TaS (I4<sub>1</sub>md, tetragonal), (001) surface
functional: r²SCAN+rVV10
surface energy σ: 1.37 J/m²

Hf5Si3N (P63/mcm), (10-10) surface
functional: PBEsol
surface energy σ: 2.29 J/m²

MgB2C2 (Pbcn), (100) surface
functional: PBEsol
surface energy σ: 1.46 J/m²

MgCdSi2P4 (Pc), (100) surface
functional: r²SCAN+rVV10
surface energy σ: 0.87 J/m²

(10-1) GdIn6GaSe20 surface (P2_1)
functional: r2SCAN
surface energy σ: 0.06 J/m²

Bi<sub>2</sub>O<sub>2</sub>Te (I4/mmm, tetragonal), (103) surface
functional: r²SCAN+rVV10
surface energy σ: 0.62 J/m²

Bi2Mo3O12 (Pba2), (111) surface
functional: r2SCAN
surface energy σ: 0.32 J/m²

Zr6SiBr12 (R-3), (02-21) surface
functional: r²SCAN+rVV10
remark: perhaps lowered by a distortion
surface energy σ: 0.32 J/m²

NiAuZn (P4mm), (001) surface, no spin
functional: r²SCAN+rVV10
surface energy σ: 1.18 J/m²

Cs<sub>2</sub>S (I4/mcm, tetragonal), (110) surface
functional: r²SCAN+rVV10
surface energy σ: 0.24 J/m²

Ag3CdO4 (Pm-3n), (221) surface
functional: r2SCAN
remark: perhaps lowered by a distortion
surface energy σ: 0.76 J/m²

(211) PbCdI4 surface (I4_1/a)
functional: r²SCAN+rVV10
surface energy σ: 0.30 J/m²

LuLaSe<sub>3</sub> (P2<sub>1</sub>/m, monoclinic), (121) surface
functional: r²SCAN+rVV10
surface energy σ: 0.80 J/m²

W<sub>2</sub>La<sub>2</sub>O<sub>9</sub> (Pbcn, orthorhombic), (010) surface
functional: r2SCAN
surface energy σ: 0.84 J/m²

ScZr4Co2Ni3Sn5 (C2), (100) surface
functional: r2SCAN
surface energy σ: 1.81 J/m²

W<sub>3</sub>Ti<sub>2</sub>N<sub>5</sub> (Cm, monoclinic), (001) surface
functional: r2SCAN
surface energy σ: 2.31 J/m²

Bi<sub>3</sub>Zr<sub>5</sub> (P6<sub>3</sub>/mcm, hexagonal), (0001) surface
functional: r²SCAN+rVV10
surface energy σ: 1.18 J/m²

Pa<sub>3</sub>CsO<sub>2</sub>N<sub>4</sub> (P2<sub>1</sub>/m, monoclinic), (001) surface
functional: r²SCAN+rVV10
remark: may be polar
surface energy σ: 1.23 J/m²

GaCdAgTe<sub>3</sub> (Cm, monoclinic), (100) surface
functional: r²SCAN+rVV10
remark: may be polar
surface energy σ: 0.43 J/m²

PtTe<sub>8</sub> (R-3, rhombohedral), (2-1-13) surface
functional: r²SCAN+rVV10
surface energy σ: 0.30 J/m²

PtRbCs<sub>5</sub>Te<sub>2</sub> (Pm, monoclinic), (10-1) surface
functional: r²SCAN+rVV10
surface energy σ: 0.29 J/m²

ZnCuNaSiS<sub>4</sub> (I-4, tetragonal), (101) surface
functional: r2SCAN
surface energy σ: 0.33 J/m²

KTaO3 (Pm-3m), (100) surface
functional: r²SCAN+rVV10
surface energy σ: 1.13 J/m²

Sn<sub>2</sub>Ba<sub>3</sub>Te<sub>6</sub> (R-3c, rhombohedral), (11-20) surface
functional: r2SCAN
surface energy σ: 0.25 J/m²